Calculated properties

* LiBa$_2$RuO$_6$ (110) (Fm$\bar{3}$m), 11.3 Å film: r²SCAN+D3(BJ)-ATM WF 5.06 eV
* AuCuIn, (001)-oriented film, about 14 Å thick (on the ordered crystal's own axes), with Al for the outermost In: HISS (remark: doubtful) WF 4.54 eV
* MgYRh (10$\bar{1}$0) (P$\bar{6}$2m), 6.3 Å film: r²SCAN+SOC WF 3.21 eV
* NbRu$_5$Al$_4$ (110) (P4/mmm), 8.6 Å film: r²SCAN+D3(BJ)-ATM WF 4.69 eV
* Sc$_2$Ni$_2$Zn (010) (Immm), 10.2 Å film: mBEEF WF 3.78 eV
* MgSc2Hf (R-3m), (11-20) surface, 11.1 Å film: DFT-LDA WF 3.40 eV
* MgYPd (Pnma), (001) surface, 8.6 Å film: r²SCAN WF 3.05 eV
* Sr2CaAg3 (P-3m1), (10-10) surface, 4.6 Å film: HSE WF 2.49 eV
* CrFe$_3$Sb$_4$ (10$\bar{1}$0) (P$\bar{3}$m1), 6.8 Å film: HSE (remark: doubtful) WF 4.83 eV
* YScAu$_2$Ga$_2$ (11$\bar{2}$0) (P$\bar{3}$m1), 4.4 Å film: r²SCAN WF 4.10 eV
* LiNi$_2$Si (110) (Fm$\bar{3}$m), 9.7 Å film: r²SCAN+rVV10 WF 4.07 eV
* Ta$_5$Nb$_2$Co$_6$ (10$\bar{1}$1) (R$\bar{3}$m), 4.2 Å film: GGA-PBEsol WF 4.19 eV
* RhPt$_2$Ga$_2$ (10$\bar{1}$1) (P$\bar{3}$m1), 8.8 Å film: HSE WF 5.06 eV
* AlB2-type USi$_2$ (11$\bar{2}$0), 6.0 Å film: GGA-PBEsol WF 3.91 eV [expt.: USi2 (phase not stated): work function 3 eV (thermionic emission)]
* MgIn$_6$Sn$_2$ (0001) (P$\bar{3}$m1), 9.9 Å film: mTASK WF 3.41 eV
* ZnIn$_2$S$_4$, neutral sulfur vacancy (next to 3 Zn) in a sheet, 28-atom cell: DFT-LDA (remark: doubtful) WF 4.88 eV
* MoRh4 (I4/m), (110) surface, 4.3 Å film: optB86b-vdW WF 4.78 eV
* Zr3PtPd2Al3 (P-62m), (10-10) surface, 11.9 Å film: r²SCAN WF 3.62 eV
* Y$_4$HfN$_5$ (110) (I4/m), 10.7 Å film: DFT-LDA WF 1.32 eV
* Ag3Cu2Al3 (P3m1), (11-20) surface, 4.3 Å film: HSE (remark: doubtful) WF 4.37 eV
* BaCuSn2 (Cmcm), (001) surface, 9.2 Å film: MS-PBEl WF 3.53 eV
* rock-salt SnAs (Fm-3m), (110) surface, 16.2 Å film: DFT-LDA WF 4.68 eV
* MnPt$_3$Sb$_8$ (0001) (R$\bar{3}$), 11.1 Å film: GGA-PBEsol (remark: not the ground state) WF 4.54 eV
* HfCu$_2$ (110) (I4/mmm), 9.2 Å film: GGA-PBEsol WF 4.42 eV
* GeSbTe3, S substituting for Te (next to 1 Ge and 2 Sb) in a sheet, 16.7% S: r²SCAN (remark: doubtful) WF 5.31 eV
* Ta2Se, sheet: optB88-vdW WF 3.90 eV
* Ti$_5$Ru$_4$Zn (101) (P4/mmm), 9.0 Å film: HSE WF 3.54 eV
* Y$_4$Ir$_2$Pd (0001) (R$\bar{3}$m), 15.6 Å film: rMS-RPBEl WF 2.32 eV
* YFe$_6$Si$_6$ (10$\bar{1}$1) (P6/mmm), 7.4 Å film: GGA-PBEsol WF 4.81 eV
* CoPdNi$_2$ (100) (I$\bar{4}$m2), 5.4 Å film: r²SCAN WF 4.72 eV
* CaRhP (001) (P2$_1$3), 12.3 Å film: HSE WF 3.82 eV
* La$_2$Ag$_2$O$_5$ (100) (C2/m), 12.3 Å film: AM05 (remark: doubtful) WF 4.83 eV